HSE06 predicts that a Zn_Ga center (4-fold site) in Y2Ir4NiGa3 in C222 (site fraction 1/9) (remark: doubtful: it includes the strain energy of another functional's geometry) has an energy of substitution of 0.93 eV.
GGA-PBEsol predicts that the (010) surface of Y4N2S2Se in C2/m (3.8 Å film) has a surface energy per unit area of 0.92 J/m^2.